First-principles data

crystal & symmetry & method & result \\
\hline
Mo4 V5 & I4/mmm & DFT (r2SCAN) & Fermi-level DOS projected onto V 3d orbitals (per eV per V atom) 0.96; Fermi-level DOS projected onto Mo 4d orbitals (per eV per Mo atom) 0.49 \\
Ba1 Ca5 Zn6 & Cmmm & DFT (r2SCAN) & Fermi-level DOS projected onto Ba 5d orbitals (per eV per Ba atom) 1.08; Fermi-level DOS projected onto Ca 3d orbitals (per eV per Ca atom) 0.66; Fermi-level DOS projected onto Zn 3d orbitals (per eV per Zn atom) 0.005 \\
La1 Rh4 Sb3 Sr2 & P-4m2 & DFT (r2SCAN) & Fermi-level DOS projected onto Sr 4d orbitals (per eV per Sr atom) 0.37; Fermi-level DOS projected onto La 5d orbitals (per eV per La atom) 0.28; Fermi-level DOS projected onto La 4f orbitals (per eV per La atom) 0.041; Fermi-level DOS projected onto Rh 4d orbitals (per eV per Rh atom) 0.50; Fermi-level DOS projected onto Sb 5s orbitals (per eV per Sb atom) 0.024; Fermi-level DOS projected onto Sb 5p orbitals (per eV per Sb atom) 0.39 \\
Co2VGe & P63/mmc & DFT (r2SCAN) & Fermi-level DOS projected onto Co 3d orbitals (per eV per Co atom) 0.60; Fermi-level DOS projected onto V 3d orbitals (per eV per V atom) 0.43; Fermi-level DOS projected onto Ge 4s orbitals (per eV per Ge atom) 0.009; Fermi-level DOS projected onto Ge 4p orbitals (per eV per Ge atom) 0.12 \\
YVPt6 & P4/mmm & DFT (r2SCAN) & Fermi-level DOS projected onto Y 4d orbitals (per eV per Y atom) 0.10; Fermi-level DOS projected onto V 3d orbitals (per eV per V atom) 1.02; Fermi-level DOS projected onto Pt 5d orbitals (per eV per Pt atom) 0.57 \\
Ca1 Mg2 Zn1 & Cmcm & DFT (r2SCAN) & Fermi-level DOS projected onto Ca 3d orbitals (per eV per Ca atom) 0.75; Fermi-level DOS projected onto Zn 3d orbitals (per eV per Zn atom) 0.004 \\
Cu5 La2 Zn12 & R-3m & DFT (r2SCAN) & Fermi-level DOS projected onto La 5d orbitals (per eV per La atom) 1.25; Fermi-level DOS projected onto La 4f orbitals (per eV per La atom) 0.11; Fermi-level DOS projected onto Cu 3d orbitals (per eV per Cu atom) 0.098; Fermi-level DOS projected onto Zn 3d orbitals (per eV per Zn atom) 0.010 \\
Ga2 Nb6 Ni1 & P-62m & DFT (r2SCAN) & Fermi-level DOS projected onto Nb 4d orbitals (per eV per Nb atom) 0.78; Fermi-level DOS projected onto Ni 3d orbitals (per eV per Ni atom) 0.66; Fermi-level DOS projected onto Ga 4s orbitals (per eV per Ga atom) 0.008; Fermi-level DOS projected onto Ga 4p orbitals (per eV per Ga atom) 0.19 \\
Ag2 Ca3 Sn3 & Cmcm & DFT (r2SCAN) & Fermi-level DOS projected onto Ca 3d orbitals (per eV per Ca atom) 0.29; Fermi-level DOS projected onto Ag 4d orbitals (per eV per Ag atom) 0.069; Fermi-level DOS projected onto Sn 5s orbitals (per eV per Sn atom) 0.018; Fermi-level DOS projected onto Sn 5p orbitals (per eV per Sn atom) 0.57 \\
Fe14 Ge1 V1 & Cmmm & DFT (r2SCAN) & Fermi-level DOS projected onto V 3d orbitals (per eV per V atom) 0.48; Fermi-level DOS projected onto Fe 3d orbitals (per eV per Fe atom) 0.50; Fermi-level DOS projected onto Ge 4s orbitals (per eV per Ge atom) 0.040; Fermi-level DOS projected onto Ge 4p orbitals (per eV per Ge atom) 0.19 \\
MoNiRh2 & Pmmn & DFT (r2SCAN) & Fermi-level DOS projected onto Mo 4d orbitals (per eV per Mo atom) 0.58; Fermi-level DOS projected onto Ni 3d orbitals (per eV per Ni atom) 0.88; Fermi-level DOS projected onto Rh 4d orbitals (per eV per Rh atom) 0.58 \\
Au3 Ga1 Th2 & Pmm2 & DFT (r2SCAN) & Fermi-level DOS projected onto Th 6d orbitals (per eV per Th atom) 0.83; Fermi-level DOS projected onto Th 5f orbitals (per eV per Th atom) 0.30; Fermi-level DOS projected onto Au 5d orbitals (per eV per Au atom) 0.063; Fermi-level DOS projected onto Ga 4s orbitals (per eV per Ga atom) 0.035; Fermi-level DOS projected onto Ga 4p orbitals (per eV per Ga atom) 0.45 \\
Rh1 S2 Se1 Y4 & P2/m & DFT (r2SCAN) & Fermi-level DOS projected onto Y 4d orbitals (per eV per Y atom) 0.92; Fermi-level DOS projected onto Rh 4d orbitals (per eV per Rh atom) 0.34; Fermi-level DOS projected onto Se 4p orbitals (per eV per Se atom) 0.078; Fermi-level DOS projected onto S 3p orbitals (per eV per S atom) 0.064 \\
Al3 Ca4 Sn1 & Pmm2 & DFT (r2SCAN) & Fermi-level DOS projected onto Ca 3d orbitals (per eV per Ca atom) 0.38; Fermi-level DOS projected onto Al 3p orbitals (per eV per Al atom) 0.68; Fermi-level DOS projected onto Sn 5s orbitals (per eV per Sn atom) 0.015; Fermi-level DOS projected onto Sn 5p orbitals (per eV per Sn atom) 0.22 \\
Ca1 Cu9 Zn2 & I4_1/amd & DFT (r2SCAN) & Fermi-level DOS projected onto Ca 3d orbitals (per eV per Ca atom) 0.36; Fermi-level DOS projected onto Cu 3d orbitals (per eV per Cu atom) 0.084; Fermi-level DOS projected onto Zn 3d orbitals (per eV per Zn atom) 0.007 \\
perovskite-type Sc3InB & - & DFT (r2SCAN) & Fermi-level DOS projected onto Sc 3d orbitals (per eV per Sc atom) 0.90; Fermi-level DOS projected onto In 5s orbitals (per eV per In atom) 0.004; Fermi-level DOS projected onto In 5p orbitals (per eV per In atom) 0.92; Fermi-level DOS projected onto B 2p orbitals (per eV per B atom) 0.47 \\
Au3 Mg5 Sn1 & P6_3/mcm & DFT (r2SCAN) & Fermi-level DOS projected onto Au 5d orbitals (per eV per Au atom) 0.037; Fermi-level DOS projected onto Sn 5s orbitals (per eV per Sn atom) 0.075; Fermi-level DOS projected onto Sn 5p orbitals (per eV per Sn atom) 0.31 \\
Mg6 Sc5 Y1 & Immm & DFT (r2SCAN) & Fermi-level DOS projected onto Y 4d orbitals (per eV per Y atom) 1.67; Fermi-level DOS projected onto Sc 3d orbitals (per eV per Sc atom) 1.89 \\
La4 S3 Sb1 & Pmmm & r2SCAN+rVV10 & Fermi-level DOS projected onto La 5d orbitals (per eV per La atom) 0.74; Fermi-level DOS projected onto La 4f orbitals (per eV per La atom) 0.17; Fermi-level DOS projected onto Sb 5s orbitals (per eV per Sb atom) 0.003; Fermi-level DOS projected onto Sb 5p orbitals (per eV per Sb atom) 0.12; Fermi-level DOS projected onto S 3p orbitals (per eV per S atom) 0.057 \\
YMg3Ag2 & P63/mmc & DFT (r2SCAN) & Fermi-level DOS projected onto Y 4d orbitals (per eV per Y atom) 1.86; Fermi-level DOS projected onto Ag 4d orbitals (per eV per Ag atom) 0.055 \\
Al1 Ga5 Sc2 & Pbam & DFT (r2SCAN) & Fermi-level DOS projected onto Sc 3d orbitals (per eV per Sc atom) 0.56; Fermi-level DOS projected onto Ga 4s orbitals (per eV per Ga atom) 0.11; Fermi-level DOS projected onto Ga 4p orbitals (per eV per Ga atom) 0.22; Fermi-level DOS projected onto Al 3p orbitals (per eV per Al atom) 0.22 \\
Ag1 In3 La3 Pd2 & P-62m & DFT (r2SCAN) & Fermi-level DOS projected onto La 5d orbitals (per eV per La atom) 0.75; Fermi-level DOS projected onto La 4f orbitals (per eV per La atom) 0.093; Fermi-level DOS projected onto Pd 4d orbitals (per eV per Pd atom) 0.13; Fermi-level DOS projected onto Ag 4d orbitals (per eV per Ag atom) 0.049; Fermi-level DOS projected onto In 5s orbitals (per eV per In atom) 0.030; Fermi-level DOS projected onto In 5p orbitals (per eV per In atom) 0.62 \\
Sc6RhIr5 & Cmmm & DFT (r2SCAN) & Fermi-level DOS projected onto Sc 3d orbitals (per eV per Sc atom) 0.097; Fermi-level DOS projected onto Rh 4d orbitals (per eV per Rh atom) 0.37; Fermi-level DOS projected onto Ir 5d orbitals (per eV per Ir atom) 0.22 \\
Ag1 Au2 Cu1 Mg2 Zr2 & P-4m2 & DFT (r2SCAN) & Fermi-level DOS projected onto Zr 4d orbitals (per eV per Zr atom) 1.01; Fermi-level DOS projected onto Cu 3d orbitals (per eV per Cu atom) 0.12; Fermi-level DOS projected onto Ag 4d orbitals (per eV per Ag atom) 0.078; Fermi-level DOS projected onto Au 5d orbitals (per eV per Au atom) 0.077 \\
Sb3 Se8 Tl3 V1 & R-3m & r2SCAN+rVV10 & Fermi-level DOS projected onto Tl 6s orbitals (per eV per Tl atom) 0.029; Fermi-level DOS projected onto Tl 6p orbitals (per eV per Tl atom) 0.055; Fermi-level DOS projected onto V 3d orbitals (per eV per V atom) 0.97; Fermi-level DOS projected onto Sb 5s orbitals (per eV per Sb atom) 0.11; Fermi-level DOS projected onto Sb 5p orbitals (per eV per Sb atom) 0.035; Fermi-level DOS projected onto Se 4p orbitals (per eV per Se atom) 0.19 \\
Co2 Fe1 Ni1 & P4/mmm & DFT (r2SCAN) & Fermi-level DOS projected onto Fe 3d orbitals (per eV per Fe atom) 0.39; Fermi-level DOS projected onto Co 3d orbitals (per eV per Co atom) 0.76; Fermi-level DOS projected onto Ni 3d orbitals (per eV per Ni atom) 0.54 \\
Au1 Nb1 Ti1 & P2_1/m & DFT (r2SCAN) & Fermi-level DOS projected onto Ti 3d orbitals (per eV per Ti atom) 1.03; Fermi-level DOS projected onto Nb 4d orbitals (per eV per Nb atom) 0.84; Fermi-level DOS projected onto Au 5d orbitals (per eV per Au atom) 0.12 \\
Ag2 Ba8 Ni1 & C2/m & r2SCAN+rVV10 & Fermi-level DOS projected onto Ba 5d orbitals (per eV per Ba atom) 0.71; Fermi-level DOS projected onto Ni 3d orbitals (per eV per Ni atom) 0.15; Fermi-level DOS projected onto Ag 4d orbitals (per eV per Ag atom) 0.018 \\
Fe3 Mn3 Si2 & R3m & DFT (r2SCAN) & Fermi-level DOS projected onto Mn 3d orbitals (per eV per Mn atom) 0.62; Fermi-level DOS projected onto Fe 3d orbitals (per eV per Fe atom) 0.41; Fermi-level DOS projected onto Si 3p orbitals (per eV per Si atom) 0.19 \\
FePt12Sn3 & P4/mmm & DFT (r2SCAN) & Fermi-level DOS projected onto Fe 3d orbitals (per eV per Fe atom) 0.12; Fermi-level DOS projected onto Pt 5d orbitals (per eV per Pt atom) 0.45; Fermi-level DOS projected onto Sn 5s orbitals (per eV per Sn atom) 0.012; Fermi-level DOS projected onto Sn 5p orbitals (per eV per Sn atom) 0.060 \\
As2 Ba1 Rh1 & Cmcm & DFT (r2SCAN) & Fermi-level DOS projected onto Ba 5d orbitals (per eV per Ba atom) 0.22; Fermi-level DOS projected onto Rh 4d orbitals (per eV per Rh atom) 0.67; Fermi-level DOS projected onto As 4s orbitals (per eV per As atom) 0.051; Fermi-level DOS projected onto As 4p orbitals (per eV per As atom) 0.36 \\
In8 La2 Pd1 & P4/mmm & DFT (r2SCAN) & Fermi-level DOS projected onto La 5d orbitals (per eV per La atom) 0.55; Fermi-level DOS projected onto La 4f orbitals (per eV per La atom) 0.14; Fermi-level DOS projected onto Pd 4d orbitals (per eV per Pd atom) 0.21; Fermi-level DOS projected onto In 5s orbitals (per eV per In atom) 0.080; Fermi-level DOS projected onto In 5p orbitals (per eV per In atom) 0.29 \\